DFT results

- Cl-terminated Si(111) (one Cl per top-layer Si atom), O atom (in O2Ru; bonded to Ru) of reacted RuO4 (split into ClO2Ru (with Cl from the slab, on Si) and 2 × O (on Si)), coverage 0.87 per nm²: r2SCAN+rVV10 (remark: other products may be lower) length of the O–Ru bond 1.61 angstrom, height h above the top non-H atom of the adsorbate-free slab 2.5 angstrom
- Ge(100)-(2×1) with one OH and one H coadsorbed on each dimer in a non-alternating arrangement along the row, O atom (in HO4Ru; bonded to Ru) of reacted RuO4 (turned into HO4Ru (with H from the slab, on Ge)), coverage 0.78 per nm²: r2SCAN+rVV10 (remark: other products may be lower) length of the O–Ru bond 1.64 angstrom, height h above the top non-H atom of the adsorbate-free slab 2.5 angstrom